Calculated properties

When the (10-10) surface of La-Ru-Sn compound La₆RuSn₂ (space group P-62m, hexagonal) (7.3 Å thin film) is calculated with HSE06 hybrid DFT (remark: doubtful: it includes the strain energy of another functional's geometry), the surface energy is 0.90 J/m2.
We ran GGA-PBEsol on the (11-20) surface of SrYPt₂P₂ (strontium yttrium platinum phosphide) (space group P-3m1, trigonal) (4.1 Å thin film) and found that its surface energy is 1.34 J/m2.
When the (101) surface of Ni-Bi compound NiBi₄ (space group P4/nbm, tetragonal) (9.0 Å thin film) is calculated with optB86b-vdW (remark: doubtful: it includes the strain energy of another functional's geometry), the surface energy is 0.54 J/m2.
We ran GGA-PBEsol on the (100) surface of Sr2CuGaO3S (space group P4/nmm) (5.8 Å film) and found that its surface energy is 0.95 J/m2.
We ran HSE06 hybrid DFT on the (010) surface of RbAgH2Br4 (space group I222) (12.1 Å film) and found that its surface energy is 0.03 J/m2.
When the (11-20) surface of Ti3AsSe3 (space group P63/m) (9.8 Å film) is calculated with HSEsol (remark: doubtful: it includes the strain energy of another functional's geometry), the surface energy is 1.01 J/m2.
We ran GGA-PBEsol on the (110) surface of Mg-Ti-Mo compound MgTi₂Mo (space group P4/mmm, tetragonal) (6.8 Å thin film) and found that its surface energy is 1.91 J/m2.
We ran HISS on the (100) surface of Ag-Sn-Bi compound AgSnBi (space group I4mm, tetragonal) (8.4 Å thin film) (remark: doubtful: it includes the strain energy of another functional's geometry) and found that its surface energy is 0.47 J/m2.
We ran r2SCAN meta-GGA on the Ir₃Se₂Te₄(110) surface (space group C2/m, monoclinic) (3.9 Å thin film) and found that its surface energy is 0.87 J/m2.
When the (10-10) surface of Zr3Co2Cu3 (space group P-62m) (11.3 Å film) is calculated with GGA-PBEsol, the surface energy is 2.31 J/m2.
We ran r2SCAN meta-GGA on the (10-10) surface of Sr-Au-Al compound Sr₂Au₃Al₆ (space group P-62m, hexagonal) (6.9 Å thin film) and found that its surface energy is 1.03 J/m2.
When the (100) surface of Sr-Au-In compound SrAuIn (space group Pnma, orthorhombic) (15.3 Å thin film) is calculated with HSE12s (remark: doubtful: it includes the strain energy of another functional's geometry), the surface energy is 0.82 J/m2.
We ran GGA-PBEsol on the (100) surface of Hf-Cu-In compound Hf₂CuIn (space group I4/mmm, tetragonal) (11.0 Å thin film) and found that its surface energy is 1.82 J/m2.
We ran r2SCAN+SOC on the (110) surface of Ca-Pb compound CaPb (space group P4/mmm, tetragonal) (5.0 Å thin film) (remark: doubtful: it includes the strain energy of another functional's geometry) and found that its surface energy is 0.47 J/m2.
We ran HSE12 on the (10-11) surface of Co-Al compound Co₂Al₃ (space group R-3m, rhombohedral) (4.7 Å thin film) (remark: doubtful: it includes the strain energy of another functional's geometry) and found that its surface energy is 1.32 J/m2.
When the (100) surface of Sc2In3 (space group P4/m) (10.6 Å film) is calculated with r2SCAN+SOC (remark: doubtful: it includes the strain energy of another functional's geometry), the surface energy is 1.08 J/m2.
We ran PET-MAD-S 1.6 (machine-learned potential) on the (110) surface of Ta-Mo compound TaMo₈ (space group I4/mmm, tetragonal) (13.3 Å thin film) and found that its surface energy is 2.97 J/m2.
When the (001) surface of Zr₂Si (zirconium silicide) (space group I4/mmm, tetragonal) (7.6 Å thin film) is calculated with PET-MAD-S 1.6 (machine-learned potential), the surface energy is 1.84 J/m2.
We ran vdW-DF2 on the (11-20) surface of Ir-Rh compound Ir₇Rh₂ (space group P-31m, trigonal) (4.7 Å thin film) (remark: doubtful: it includes the strain energy of another functional's geometry) and found that its surface energy is 2.15 J/m2.
When the ScGeO(100) surface (space group P4/nmm, tetragonal) (3.7 Å thin film) is calculated with vdW-DF-C09 (remark: doubtful: it includes the strain energy of another functional's geometry), the surface energy is 1.14 J/m2.
When the (11-20) surface of Sr-Ni-Cu compound SrNiCu₂ (space group R3m, rhombohedral) (10.3 Å thin film) is calculated with GGA-PBEsol, the surface energy is 1.22 J/m2.
When the (100) surface of CdHgS₂ (cadmium mercury sulfide) (space group P-4m2, tetragonal) (18.6 Å thin film) is calculated with r2SCAN+rVV10+SOC (remark: doubtful: it includes the strain energy of another functional's geometry), the surface energy is 0.47 J/m2.
We ran PET-MAD-S 1.6 (machine-learned potential) on the (110) surface of Ta-Ag compound Ta₃Ag₂ (space group I4/mmm, tetragonal) (7.1 Å thin film) and found that its surface energy is 2.08 J/m2.
We ran GGA-PBEsol on the (11-20) surface of V₂AlN (vanadium aluminum nitride) (space group R-3m, rhombohedral) (4.3 Å thin film) and found that its surface energy is 2.46 J/m2.
When the (110) surface of Sc-Ni-Ga compound Sc₃Ni₂Ga (space group P4/mmm, tetragonal) (9.0 Å thin film) is calculated with BEEF-vdW (remark: doubtful: it includes the strain energy of another functional's geometry), the surface energy is 1.31 J/m2.
When the (100) surface of Mn-Fe compound Mn₃Fe₄ (space group C2/m, monoclinic) (8.0 Å thin film) is calculated with TM (remark: doubtful: it includes the strain energy of another functional's geometry), the surface energy is 3.50 J/m2.
We ran WC on the (110) surface of Mg-Au-Zn compound Mg₃AuZn₂ (space group P4/mmm, tetragonal) (7.0 Å thin film) (remark: doubtful: it includes the strain energy of another functional's geometry) and found that its surface energy is 1.01 J/m2.
When the (100) surface of Ti5In2Sn (space group I4/mmm) (8.3 Å film) is calculated with HISS (remark: doubtful: it includes the strain energy of another functional's geometry), the surface energy is 1.71 J/m2.
When the (110) surface of Sc-Pd compound ScPd (space group Cmcm, orthorhombic) (9.4 Å thin film) is calculated with DFT-LDA (remark: doubtful: it includes the strain energy of another functional's geometry), the surface energy is 1.62 J/m2.
When the (010) surface of Ti-Mo compound TiMo₃ (space group Cmmm, orthorhombic) (11.2 Å thin film) is calculated with EAM (force field), the surface energy is 1.96 J/m2.
We ran PET-OMAD-S (machine-learned potential) on the (110) surface of Ti4NbCN4 (space group I4/mmm) (8.5 Å film) and found that its surface energy is 1.33 J/m2.
When the (110) surface of Mg-La-Ag compound Mg₂La₃Ag (space group P4/mmm, tetragonal) (11.0 Å thin film) is calculated with HSE06 hybrid DFT (remark: doubtful: it includes the strain energy of another functional's geometry), the surface energy is 0.85 J/m2.